Computed values

crystal & space group & system & theory & remark & result \\
\hline
monoclinic RhClI2 & C2/m & isolated sheet, 2 layers & rVV10 & - & cleaving energy 0.31 J m⁻² \\
AlSb & F-43m & Cu substituting for Al, 1 in 27 & SevenNet-l3i5+D3(BJ) (machine-learned potential) & - & substitution energy E_sub 0.45 eV \\
orthorhombic Ti6WAl5(010) slab & Cmmm & 12.3 Å film & r²SCAN & - & specific surface energy 1.87 J m⁻² \\
hexagonal iron carbodiimide(11-20) slab & P63/mmc & 6.1 Å film & r²SCAN & not the ground state & largest local spin magnetic moment μ_spin 3.549 μB \\